{"compound": "bare amorphous HfO₂ surface", "system": "reaction Hf* + WCl6(g) → [1 W in Hf's place, with 2 Cl adsorbed]* + HfCl4(g) at a top Hf atom (originally bonded to 5 O), lateral cell area of 1.19 nm²", "method": "r²SCAN+rVV10", "remark": "not checked against measurements; one patch of a glass that a learned potential made", "ΔE of the conversion reaction [eV]": -3.42}
{"compound": "polar orthorhombic (Pca21) HfO2 with La on 6.25% of the cation sites and compensating vacancies on 1.56% of the O sites", "system": "stress-free, one quasi-random Hf30La2O63 cell, single domain, axis 1 the long one and 3 along the polarization as counted from fluorite", "method": "HSE06", "remark": "not checked against measurements", "C11 [GPa]": 335, "C22 [GPa]": 382, "C33 [GPa]": 384, "C23 [GPa]": 125, "C13 [GPa]": 98, "C12 [GPa]": 129}